TASK on r2SCAN geometries run on P6₃mc phase of GaN with 1.39% of its gallium atoms replaced by aluminum (6.1×10²⁰ cm⁻³), neutral dopants arranged periodically, fixed undoped r2SCAN cell, without spin-orbit interaction (remark: not checked against measurements) finished: valence-band shift ΔEv relative to the undoped crystal, aligned at the host cores = -0.012 eV, unfolded weight at the valence band edge Ev = 99 %, VBM weight on Al = 0.1 %, ΔEC on doping (host-core aligned) = 0.013 eV, spectral weight PKm(k) of the conduction band edge state = 100 %, fraction of the conduction band edge state on aluminum = 0.2 %